Computed values

crystal, space group, system, theory, remark, result
Ti2Ni intermetallic, -, "slab cut parallel to the (101) plane, ~14 Å thick ({310} of the parent cubic lattice), outermost Ti replaced by Sc", DFT (LDA), -, density of electronic states g(E) within roughly 0.2 eV on either side of the Fermi level 0.936 states/eV per atom
PtSeTe, #12, -, DFT-PBEsol, -, density of electronic states g(E) within roughly 0.2 eV on either side of the Fermi level 0.389 states/eV per atom
TaNb2W3 intermetallic, #123, "(110) surface, thickness t = 4.5 Å", DFT-PBEsol, -, density of electronic states g(E) within roughly 0.2 eV on either side of the Fermi level 1.258 states/eV per atom
TiRu2Ni3Al4 intermetallic, #99, -, HSE12s, -, density of electronic states g(E) within roughly 0.2 eV on either side of the Fermi level 0.299 states/eV per atom
BaPt4In6 intermetallic, #121, "(001) surface, thickness t = 10.0 Å", DFT-r2SCAN, doubtful, density of electronic states g(E) within roughly 0.2 eV on either side of the Fermi level 0.640 states/eV per atom
strontium yttrium telluride Sr4YTe5, #87, -, DFT-r2SCAN, -, density of electronic states g(E) within roughly 0.2 eV on either side of the Fermi level 0.297 states/eV per atom
Ba4MgIn intermetallic, #123, "(110) surface, thickness t = 12.0 Å", DFT-HSE06, doubtful, density of electronic states g(E) within roughly 0.2 eV on either side of the Fermi level 0.954 states/eV per atom
As4Sc5Se, #87, "(110) surface, thickness t = 18.1 Å", BEEF-vdW, -, density of electronic states g(E) within roughly 0.2 eV on either side of the Fermi level 0.258 states/eV per atom
ordered PtSe1.5Te0.5, #12, "freestanding sheet, 3-layer slab", DFT (LDA), -, density of electronic states g(E) within roughly 0.2 eV on either side of the Fermi level 0.219 states/eV per atom
Ba2RhNi intermetallic, #160, "(11-20) surface, thickness t = 8.5 Å", DFT-r2SCAN, -, density of electronic states g(E) within roughly 0.2 eV on either side of the Fermi level 0.778 states/eV per atom; spin polarization near the Fermi level -13.71 %; maximum spin magnetic moment on a single atom 0.719 Bohr magnetons
TaNb2Mo5 intermetallic, #139, "(100) surface, thickness t = 4.5 Å", HSE12s, doubtful, density of electronic states g(E) within roughly 0.2 eV on either side of the Fermi level 1.086 states/eV per atom
WPtAu intermetallic, #129, -, optB88-vdW, -, density of electronic states g(E) within roughly 0.2 eV on either side of the Fermi level 0.438 states/eV per atom